Computed values

C2H4 on Si-terminated CoSi2(111) / rev-vdW-DF2 / zero-point energy change on adsorption 0.05 eV / net Bader charge on the adsorbate -0.64 e / work function change on adsorption (one adsorbate per 1.12 nm²) -0.58 eV / highest harmonic wavenumber of the adsorbate 3032 cm-1
aqueous cleavage of the Si-P bond of SiH2(OH)-PH2 (a cluster model of phosphorus-doped silicon) by F⁻, 3 extra explicit H2O, [etchant] = 1 M, associative pathway / ωB97M-V/SMD//B3LYP-D4 (remark: this method missed its lab check) / electronic energy of the reactant complex relative to the separated reactants -41.4 kJ/mol / electronic energy of the first transition state relative to the separated reactants (Si-F forms) -28.8 kJ/mol / electronic energy of the first intermediate relative to the separated reactants (adduct) -42.0 kJ/mol / electronic energy of the second transition state relative to the separated reactants (Si-P breaks) -19.0 kJ/mol / electronic energy of the second intermediate relative to the separated reactants (with the bond broken and a new group on the center) -26.6 kJ/mol / electronic energy of the third transition state relative to the separated reactants (H transfer) -13.9 kJ/mol
the aqueous cleavage of the Si-N bond of Si(OSiH3)2(OH)-NHSiH3 (a cluster model of silicon oxynitride) by HF with H3O⁺, 3 further explicit waters, etchant at 1 mol/L, its parts already together, associative path / r2SCAN-D4/SMD//B3LYP-D4 (remark: this method missed its lab check; the change with temperature is unreliable; ωB97M-V's Si-N barriers are far below those from measured etch rates) / log10 of the Eyring rate per bond in s⁻¹ (80 °C, 1 mol/L of preassociated etchant) 6.9
wurtzite AlN with Li on 8.33% of the cation sites and P on 8.33% of the cation sites, stress-free, one quasi-random Al40Li4P4N48 cell / r2SCAN+rVV10 / volume per cation site 20.62 Å³ / c/a ratio 1.597 / mean internal parameter u 0.3854
one O atom on free-standing monolayer h-BN with a single N vacancy, the relaxed defect's two sides differ, and one is called the upper, where it lands from below / HSE06-D3(BJ) on r2SCAN+rVV10 geometries / net spin moment 1 μB / calculated gap between the filled and empty levels at Γ (in a periodic sheet of 71 atoms) 2.00 eV
amorphous InGaO_x (In/Ga = 1/5), O atom (neighbours Ga at 1.85 Å (which has 4 O), Ga at 1.92 Å (4 O), Ga at 1.95 Å (4 O); 3.16 Å from the defect) at an O vacancy (charge +1; the missing O was bonded to 1 In and 2 Ga; nearest metals Ga at 1.9 Å, In at 2.2 Å, Ga at 2.4 Å, Ga at 3.4 Å and Ga at 3.7 Å) / r2SCAN (remark: a learned potential made the glass; this form is never the stable one in HSE06) / net s spin on the atom (in its PAW sphere) 0.005 electrons / net p spin on the atom (in its PAW sphere) 0.031 electrons
amorphous Ga2O3, H on metal at an O vacancy holding two H (charge +2) / r2SCAN (remark: such values missed their lab check, which had only other elements; a learned potential made the glass) / size of the quadrupole coupling C_Q of ²H (mean over 4 sites) 0.072 MHz / size of the quadrupole coupling C_Q of ²H (lowest of 4 sites) 0.058 MHz / size of the quadrupole coupling C_Q of ²H (highest of 4 sites) 0.086 MHz / scatter (1σ) of the size of the quadrupole coupling C_Q of ²H (over 4 sites) 0.015 MHz
solid Zr(C5H5)2(Me)Cl, molecular crystal, space group P21/c, 4 formula units per primitive cell, an ordered model of a disordered crystal / r2SCAN+rVV10//rev-vdW-DF2 (remark: the same calculation in rev-vdW-DF2 missed its lab check on differences between like compounds) / static sublimation energy (no vibrations) 107.5 kJ/mol / sublimation enthalpy at 298 K (estimated as the static energy minus 2RT) 102.5 kJ/mol
AlAs, Si interstitial defect / HSE06 (remark: a lower state may be missing; this method missed its lab check) / transition level above valence band (+2/0) 1.27 eV / transition level below conduction band (+2/0) 0.82 eV
pristine TiN(100), reaction acetone → C3H5O* + H* (by C-H scission, with the H going to the surface's N), surface cell area 1.16 nm² / optB88-vdW//r2SCAN+rVV10 (remark: not checked against measurements) / reaction energy (from the separated reactants to the adsorbed products, with the surface annealed) -0.68 eV
an isolated pair of neutral Si and Cs atoms, lowest electronic state found, spin-unrestricted / scalar-relativistic ωB97M-V (remark: unlike r2SCAN's) / net number of unpaired spins (1.1 Å apart) 1 / net number of unpaired spins (2.4 Å apart) 1
free-standing (110) film of 8 cation layers cut from zinc blende (F-43m) GaN, clean slab, indexed to a 4.5 × 4.5 × 4.5 Å bulk cell / r2SCAN+rVV10 (remark: not checked against measurements) / spacing between cation layers 1 and 2 (counted from the surface, mean of both faces) 1.340 Å / spacing between cation layers 2 and 3 (counted from the surface, mean of both faces) 1.653 Å / spacing between cation layers 3 and 4 (counted from the surface, mean of both faces) 1.568 Å / spacing between cation layers 4 and 5 (counted from the surface, mean of both faces) 1.604 Å